BaAgTeF [P4/nmm], free carriers (electrons) by HSE06 with spin–orbit coupling → Seebeck coefficient at 300 K (doping 1e+18 per cm³) -340 μV/K, Seebeck coefficient at 300 K (doping 1e+19 per cm³) -157 μV/K, Seebeck coefficient at 300 K (doping 1e+20 per cm³) -49 μV/K
cadmium zinc sulfide (CdZn2S3) [Cc], hole carriers by HSE06 with spin–orbit coupling → Seebeck coefficient at 300 K (doping 1e+18 per cm³) 571 μV/K, Seebeck coefficient at 300 K (doping 1e+19 per cm³) 375 μV/K, Seebeck coefficient at 300 K (doping 1e+20 per cm³) 194 μV/K, Seebeck coefficient at 300 K (doping 1e+21 per cm³) 67 μV/K
bismuth telluride (Bi2Te3) [C2/m], hole carriers by r²SCAN with spin–orbit coupling (remark: The undoped crystal's own electrons and holes change the coefficient by 10 μV/K or more up to 10¹⁹ per cm³ at 300 K, up to 10²⁰ at 600 K and up to 10²⁰ at 900 K, and the second set's often at heavier doping and lower temperature too. Those values, of which some even have their sign reversed, hang on the gap, and on giving electrons and holes the same relaxation time. r2SCAN usually makes a gap too narrow. HSE06 gives these bands a gap of 0.13 eV) → Seebeck coefficient at 300 K (doping 1e+18 per cm³) -25 μV/K, Seebeck coefficient at 300 K (doping 1e+19 per cm³) 175 μV/K, Seebeck coefficient at 300 K (doping 1e+20 per cm³) 144 μV/K, Seebeck coefficient at 300 K (doping 1e+21 per cm³) 42 μV/K
SrAg2SiSe2S2 [C2], hole carriers by r²SCAN with spin–orbit coupling (remark: The undoped crystal's own electrons and holes change the coefficient by 10 μV/K or more up to 10¹⁸ per cm³ at 900 K, and the second set's often at heavier doping and lower temperature too. Those values hang on the gap, and on giving electrons and holes the same relaxation time. r2SCAN usually makes a gap too narrow. HSE06 gives these bands a gap of 1.35 eV) → Seebeck coefficient at 300 K (doping 1e+18 per cm³) 382 μV/K, Seebeck coefficient at 300 K (doping 1e+19 per cm³) 194 μV/K, Seebeck coefficient at 300 K (doping 1e+20 per cm³) 60 μV/K
Ag2CdSiSe2S2 [Fmm2], free carriers (electrons) by HSE06 with spin–orbit coupling → Seebeck coefficient at 300 K (doping 1e+18 per cm³) -278 μV/K, Seebeck coefficient at 300 K (doping 1e+19 per cm³) -109 μV/K, Seebeck coefficient at 300 K (doping 1e+20 per cm³) -29 μV/K
Ga2Al2As2O9 [Pbam], electrons by HSE06 with spin–orbit coupling → Seebeck coefficient at 300 K (doping 1e+18 per cm³) -468 μV/K, Seebeck coefficient at 300 K (doping 1e+19 per cm³) -273 μV/K, Seebeck coefficient at 300 K (doping 1e+20 per cm³) -106 μV/K, Seebeck coefficient at 300 K (doping 1e+21 per cm³) -23 μV/K
scandium zirconium oxide (Sc4Zr3O12) [P1], hole carriers by HSE06 with spin–orbit coupling (remark: The holes are so heavy that they may hop rather than move in bands, which the calculation assumes) → Seebeck coefficient at 300 K (doping 1e+18 per cm³) 722 μV/K, Seebeck coefficient at 300 K (doping 1e+19 per cm³) 524 μV/K, Seebeck coefficient at 300 K (doping 1e+20 per cm³) 325 μV/K, Seebeck coefficient at 300 K (doping 1e+21 per cm³) 126 μV/K
ZnSb2F12 [P-1], free carriers (electrons) by HSE06 with spin–orbit coupling → Seebeck coefficient at 300 K (doping 1e+18 per cm³) -442 μV/K, Seebeck coefficient at 300 K (doping 1e+19 per cm³) -248 μV/K, Seebeck coefficient at 300 K (doping 1e+20 per cm³) -89 μV/K, Seebeck coefficient at 300 K (doping 1e+21 per cm³) -19 μV/K
potassium tin arsenide (KSnAs) [P6_3mc], free carriers (electrons) by r²SCAN with spin–orbit coupling (remark: The undoped crystal's own electrons and holes change the coefficient by 10 μV/K or more up to 10¹⁸ per cm³ at 900 K, and the second set's often at heavier doping and lower temperature too. Those values hang on the gap, and on giving electrons and holes the same relaxation time. r2SCAN usually makes a gap too narrow. HSE06 gives these bands a gap of 0.87 eV) → Seebeck coefficient at 300 K (doping 1e+18 per cm³) -232 μV/K, Seebeck coefficient at 300 K (doping 1e+19 per cm³) -110 μV/K, Seebeck coefficient at 300 K (doping 1e+20 per cm³) -112 μV/K, Seebeck coefficient at 300 K (doping 1e+21 per cm³) -41 μV/K
zirconium palladium arsenide (Zr3Pd4As4) [Pm], free carriers (electrons) by r²SCAN with spin–orbit coupling (remark: The undoped crystal's own electrons and holes change the coefficient by 10 μV/K or more up to 10²¹ per cm³ at 300 K, up to 10²¹ at 600 K and up to 10²¹ at 900 K, and the second set's often at heavier doping and lower temperature too. Those values, of which some even have their sign reversed, hang on the overlap, and on giving electrons and holes the same relaxation time. r2SCAN can close a real gap. HSE06 gives these bands no gap) → Seebeck coefficient at 300 K (doping 1e+18 per cm³) -3 μV/K, Seebeck coefficient at 300 K (doping 1e+19 per cm³) -3 μV/K, Seebeck coefficient at 300 K (doping 1e+20 per cm³) -6 μV/K, Seebeck coefficient at 300 K (doping 1e+21 per cm³) -16 μV/K
zinc tin oxide (Zn2Sn3O8) [C2/m], free carriers (electrons) by HSE06 with spin–orbit coupling → Seebeck coefficient at 300 K (doping 1e+18 per cm³) -322 μV/K, Seebeck coefficient at 300 K (doping 1e+19 per cm³) -142 μV/K, Seebeck coefficient at 300 K (doping 1e+20 per cm³) -38 μV/K
indium selenide (InSe3) [P1], hole carriers by r²SCAN with spin–orbit coupling (remark: The undoped crystal's own electrons and holes change the coefficient by 10 μV/K or more up to 10¹⁹ per cm³ at 900 K, and the second set's often at heavier doping and lower temperature too. Those values, of which some even have their sign reversed, hang on the gap, and on giving electrons and holes the same relaxation time. r2SCAN usually makes a gap too narrow. HSE06 gives these bands a gap of 1.40 eV) → Seebeck coefficient at 300 K (doping 1e+18 per cm³) 623 μV/K, Seebeck coefficient at 300 K (doping 1e+19 per cm³) 426 μV/K, Seebeck coefficient at 300 K (doping 1e+20 per cm³) 233 μV/K, Seebeck coefficient at 300 K (doping 1e+21 per cm³) 67 μV/K
calcium platinum tin oxide (Ca2PtSnO6) [P2_1/c], hole carriers by r²SCAN with spin–orbit coupling → Seebeck coefficient at 300 K (doping 1e+18 per cm³) 584 μV/K, Seebeck coefficient at 300 K (doping 1e+19 per cm³) 386 μV/K, Seebeck coefficient at 300 K (doping 1e+20 per cm³) 200 μV/K, Seebeck coefficient at 300 K (doping 1e+21 per cm³) 75 μV/K
silver zinc gallium sulfide (AgZn2GaS4) [I-42m], hole carriers by HSE06 with spin–orbit coupling → Seebeck coefficient at 300 K (doping 1e+18 per cm³) 608 μV/K, Seebeck coefficient at 300 K (doping 1e+19 per cm³) 411 μV/K, Seebeck coefficient at 300 K (doping 1e+20 per cm³) 229 μV/K, Seebeck coefficient at 300 K (doping 1e+21 per cm³) 89 μV/K
BaSrCu2S2F2 [P4mm], free carriers (electrons) by r²SCAN with spin–orbit coupling → Seebeck coefficient at 300 K (doping 1e+18 per cm³) -477 μV/K, Seebeck coefficient at 300 K (doping 1e+19 per cm³) -283 μV/K, Seebeck coefficient at 300 K (doping 1e+20 per cm³) -115 μV/K, Seebeck coefficient at 300 K (doping 1e+21 per cm³) -21 μV/K
CdZnSi2As4 [I-4], free carriers (electrons) by HSE06 with spin–orbit coupling → Seebeck coefficient at 300 K (doping 1e+18 per cm³) -233 μV/K, Seebeck coefficient at 300 K (doping 1e+19 per cm³) -127 μV/K, Seebeck coefficient at 300 K (doping 1e+20 per cm³) -94 μV/K, Seebeck coefficient at 300 K (doping 1e+21 per cm³) -43 μV/K
Ag2CdSnSeS3 [Cm], free carriers (electrons) by r²SCAN with spin–orbit coupling (remark: The undoped crystal's own electrons and holes change the coefficient by 10 μV/K or more up to 10¹⁸ per cm³ at 900 K, and the second set's often at heavier doping and lower temperature too. Those values hang on the gap, and on giving electrons and holes the same relaxation time. r2SCAN usually makes a gap too narrow. HSE06 gives these bands a gap of 1.14 eV) → Seebeck coefficient at 300 K (doping 1e+18 per cm³) -223 μV/K, Seebeck coefficient at 300 K (doping 1e+19 per cm³) -80 μV/K, Seebeck coefficient at 300 K (doping 1e+20 per cm³) -26 μV/K
magnesium zinc sulfide (MgZnS2) [R3m], free carriers (electrons) by HSE06 with spin–orbit coupling → Seebeck coefficient at 300 K (doping 1e+18 per cm³) -303 μV/K, Seebeck coefficient at 300 K (doping 1e+19 per cm³) -128 μV/K, Seebeck coefficient at 300 K (doping 1e+20 per cm³) -34 μV/K
TiTa(PO4)3 [R3c], hole carriers by HSE06 with spin–orbit coupling (remark: The holes are so heavy that they may hop rather than move in bands, which the calculation assumes) → Seebeck coefficient at 300 K (doping 1e+18 per cm³) 711 μV/K, Seebeck coefficient at 300 K (doping 1e+19 per cm³) 514 μV/K, Seebeck coefficient at 300 K (doping 1e+20 per cm³) 320 μV/K, Seebeck coefficient at 300 K (doping 1e+21 per cm³) 138 μV/K
bismuth rhodium sulfide (BiRhS) [P2_13], free carriers (electrons) by r²SCAN with spin–orbit coupling (remark: The undoped crystal's own electrons and holes change the coefficient by 10 μV/K or more up to 10¹⁹ per cm³ at 600 K and up to 10²⁰ at 900 K, and the second set's often at heavier doping and lower temperature too. Those values, of which some even have their sign reversed, hang on the gap, and on giving electrons and holes the same relaxation time. r2SCAN usually makes a gap too narrow. HSE06 gives these bands a gap of 0.74 eV) → Seebeck coefficient at 300 K (doping 1e+18 per cm³) -658 μV/K, Seebeck coefficient at 300 K (doping 1e+19 per cm³) -461 μV/K, Seebeck coefficient at 300 K (doping 1e+20 per cm³) -270 μV/K, Seebeck coefficient at 300 K (doping 1e+21 per cm³) -104 μV/K
strontium rhodium tantalum oxide (Sr4RhTaO8) [Cmmm], hole carriers by HSE06 with spin–orbit coupling → Seebeck coefficient at 300 K (doping 1e+18 per cm³) 688 μV/K, Seebeck coefficient at 300 K (doping 1e+19 per cm³) 490 μV/K, Seebeck coefficient at 300 K (doping 1e+20 per cm³) 292 μV/K, Seebeck coefficient at 300 K (doping 1e+21 per cm³) 106 μV/K
bismuth gallium chloride (BiGaCl4) [C2/c], free carriers (electrons) by HSE06 with spin–orbit coupling → Seebeck coefficient at 300 K (doping 1e+18 per cm³) -582 μV/K, Seebeck coefficient at 300 K (doping 1e+19 per cm³) -384 μV/K, Seebeck coefficient at 300 K (doping 1e+20 per cm³) -192 μV/K, Seebeck coefficient at 300 K (doping 1e+21 per cm³) -42 μV/K
ZnSeO4 [Cmcm], holes by r²SCAN with spin–orbit coupling → Seebeck coefficient at 300 K (doping 1e+18 per cm³) 646 μV/K, Seebeck coefficient at 300 K (doping 1e+19 per cm³) 448 μV/K, Seebeck coefficient at 300 K (doping 1e+20 per cm³) 255 μV/K, Seebeck coefficient at 300 K (doping 1e+21 per cm³) 97 μV/K
aluminum antimonide (AlSb) [P4_2/mnm], hole carriers by r²SCAN with spin–orbit coupling (remark: The undoped crystal's own electrons and holes change the coefficient by 10 μV/K or more up to 10¹⁸ per cm³ at 900 K, and the second set's often at heavier doping and lower temperature too. Those values hang on the gap, and on giving electrons and holes the same relaxation time. r2SCAN usually makes a gap too narrow. HSE06 gives these bands a gap of 1.12 eV) → Seebeck coefficient at 300 K (doping 1e+18 per cm³) 384 μV/K, Seebeck coefficient at 300 K (doping 1e+19 per cm³) 206 μV/K, Seebeck coefficient at 300 K (doping 1e+20 per cm³) 95 μV/K, Seebeck coefficient at 300 K (doping 1e+21 per cm³) 30 μV/K
scandium iridium germanide (ScIrGe) [Pnma], free carriers (electrons) by r²SCAN with spin–orbit coupling (remark: The undoped crystal's own electrons and holes change the coefficient by 10 μV/K or more up to 10²¹ per cm³ at 300 K, up to 10²¹ at 600 K and up to 10²¹ at 900 K, and the second set's often at heavier doping and lower temperature too. Those values hang on the overlap, and on giving electrons and holes the same relaxation time. HSE06 gives these bands no gap) → Seebeck coefficient at 300 K (doping 1e+18 per cm³) -3 μV/K, Seebeck coefficient at 300 K (doping 1e+19 per cm³) -3 μV/K, Seebeck coefficient at 300 K (doping 1e+20 per cm³) -4 μV/K, Seebeck coefficient at 300 K (doping 1e+21 per cm³) -8 μV/K
epsilon-Bi2O3 [Pccn], holes by r²SCAN with spin–orbit coupling → Seebeck coefficient at 300 K (doping 1e+18 per cm³) 547 μV/K, Seebeck coefficient at 300 K (doping 1e+19 per cm³) 351 μV/K, Seebeck coefficient at 300 K (doping 1e+20 per cm³) 173 μV/K, Seebeck coefficient at 300 K (doping 1e+21 per cm³) 83 μV/K
ZnGaAsS [R3m], free carriers (electrons) by r²SCAN with spin–orbit coupling → Seebeck coefficient at 300 K (doping 1e+18 per cm³) -238 μV/K, Seebeck coefficient at 300 K (doping 1e+19 per cm³) -86 μV/K, Seebeck coefficient at 300 K (doping 1e+20 per cm³) -36 μV/K
alpha-ZrNI [Pmmn], free carriers (electrons) by r²SCAN with spin–orbit coupling → Seebeck coefficient at 300 K (doping 1e+18 per cm³) -477 μV/K, Seebeck coefficient at 300 K (doping 1e+19 per cm³) -279 μV/K, Seebeck coefficient at 300 K (doping 1e+20 per cm³) -90 μV/K
AsTeSe3 [P2_1/m], hole carriers by HSE06 with spin–orbit coupling → Seebeck coefficient at 300 K (doping 1e+18 per cm³) 2 μV/K, Seebeck coefficient at 300 K (doping 1e+19 per cm³) 2 μV/K, Seebeck coefficient at 300 K (doping 1e+20 per cm³) 1 μV/K, Seebeck coefficient at 300 K (doping 1e+21 per cm³) -2 μV/K
BaCuSeF [P4/nmm], free carriers (electrons) by HSE06 with spin–orbit coupling → Seebeck coefficient at 300 K (doping 1e+18 per cm³) -405 μV/K, Seebeck coefficient at 300 K (doping 1e+19 per cm³) -214 μV/K, Seebeck coefficient at 300 K (doping 1e+20 per cm³) -71 μV/K
BiSb3Te6 [R-3m], free carriers (electrons) by r²SCAN with spin–orbit coupling (remark: The undoped crystal's own electrons and holes change the coefficient by 10 μV/K or more up to 10¹⁹ per cm³ at 300 K, up to 10¹⁹ at 600 K and up to 10²⁰ at 900 K, and the second set's often at heavier doping and lower temperature too. Those values, of which some even have their sign reversed, hang on the gap, and on giving electrons and holes the same relaxation time. r2SCAN usually makes a gap too narrow. HSE06 gives these bands a gap of 0.14 eV) → Seebeck coefficient at 300 K (doping 1e+18 per cm³) -57 μV/K, Seebeck coefficient at 300 K (doping 1e+19 per cm³) -190 μV/K, Seebeck coefficient at 300 K (doping 1e+20 per cm³) -57 μV/K
YScO2Se [P2_1/m], free carriers (electrons) by HSE06 with spin–orbit coupling → Seebeck coefficient at 300 K (doping 1e+18 per cm³) -511 μV/K, Seebeck coefficient at 300 K (doping 1e+19 per cm³) -314 μV/K, Seebeck coefficient at 300 K (doping 1e+20 per cm³) -136 μV/K, Seebeck coefficient at 300 K (doping 1e+21 per cm³) -36 μV/K